Computed values

GGA-PBEsol run on Y₂Te₃ (yttrium telluride) (space group Fddd), (010) surface plane, 12.1 Å film finished: ionization potential (IP) = 5.0 eV
HSE06+D3(BJ) run on PdCuBr₆ (palladium copper bromide) (space group C2/m), two-dimensional crystal, 1 layer finished: ionization potential (IP) = 7.1 eV
HSE run on RhSnTe (rhodium tin telluride) (space group P2₁/c), (110) surface plane, 8.8 Å film finished: ionization potential (IP) = 5.0 eV
vdW-DF2 run on ZnO (zinc oxide) (space group I4/m), (110) surface plane, 17.4 Å film finished: ionization potential (IP) = 6.2 eV [measured: ZnO (P63mc): ionisation energy = 7.82 eV (photoemission threshold)]